Crystal & System & Method & Remark & Result \\
\hline
a-SiO$_2$ with an OH site density of 4.1 sites/nm² & reaction [C2F3O2]* + Mo(CO)6 → [C2F3O2]Mo(CO)5* + CO at a full inhibitor layer of CF3COOH (bound by CF3COOH + OH* → C2O2F3* + H2O; 3.4 per nm²), 1.45 nm² cell & r²SCAN+rVV10 & an unconfirmed saddle; one patch of a glass that a learned potential made; the slab has a lower form & Bader net atomic charge of the reacting O at the saddle point -1.21 e; Bader net atomic charge of the reacting Mo at the saddle point 1.45 e; Bader net atomic charge of the reacting C at the saddle point 1.18 e \\
a-Al$_2$O$_3$ with an OH site density of 7.2 sites/nm² & reaction Mo(CO)6 → Mo(CO)5* + CO at a full inhibitor layer of bis(dimethylamino)dimethylsilane (bound by SiMe2(NMe2)2 + H* → SiC4H12N* + C2H7N; 1.8 per nm²), less one molecule per cell,, 1.11 nm² cell & r²SCAN+rVV10 & an unconfirmed saddle; one patch of a glass that a learned potential made; the slab has a lower form & Bader net atomic charge of the reacting O at the saddle point -1.39 e; Bader net atomic charge of the reacting Mo at the saddle point 1.50 e; Bader net atomic charge of the reacting C at the saddle point 1.08 e \\
hydroxylated (-111) surface of monoclinic HfO$_2$, bearing 2.3 terminal and 2.3 bridging OH groups per square nanometre & reaction O-H* + MoO2Cl2 → O-MoO2Cl* + HCl (first ligand exchange), 1.31 nm² cell & r²SCAN+rVV10 & the saddle covers only part of the step & Bader net atomic charge on the reacting O atom, transition state -1.24 e; Bader net atomic charge on the reacting H atom, transition state 0.62 e; Bader net atomic charge on the reacting Mo atom, transition state 2.66 e; Bader net atomic charge on the reacting Cl atom, transition state -0.74 e \\